DFT results

| compound | space group | theory | result |
|---|---|---|---|
| tetragonal tin ditelluride (SnTe₂) | I4̄2d | r²SCAN+rVV10 | valence-band hole effective mass within the ab plane 0.60 m0; effective hole mass along the crystallographic c axis 0.44 m0 |
| Rb7O2Cl3 | I4/mmm | r²SCAN+rVV10 | valence-band hole effective mass within the ab plane 0.97 m0 |
| Ba2GeSe5 | P21/c | r²SCAN+rVV10 | mh* along b 1.3 m0; hole effective mass at 2° from the a axis 1.7 m0; hole effective mass at 2 degrees from the direction perpendicular to the ab plane 7.4 m0 |
| triclinic C₁₁H₈AgN₅O₃ | P1̄ | r²SCAN+rVV10 | mh* (2° from b) 18 m0 |
| monoclinic HgKCl₃ | C2/m | r²SCAN+rVV10 | mh* along b 1.1 m0; effective mass of holes in a direction inclined at 4° to [101̄] 6.2 m0; hole effective mass at 21 degrees from the direction perpendicular to the ab plane 13 m0 |
| monoclinic TiCrLaCaO₆ | Pc | r²SCAN+U | mh* along b 2.7 m0; hole effective mass along the a axis 2.9 m0 |
| triclinic K₂AtBr₅ | P1̄ | r²SCAN+rVV10 | valence-band hole effective mass at an angle of 24° to the reciprocal axis a* 0.46 m0; effective mass of holes in a direction inclined at 15° to [011̄] 3.8 m0; effective mass of holes in a direction inclined at 17° to [11̄1̄] 48 m0 |
| tetragonal Fr₂PoBr₄Cl₂ | I4/mmm | r²SCAN+rVV10 | valence-band hole effective mass within the ab plane 1.2 m0; effective hole mass along the crystallographic c axis 27 m0 |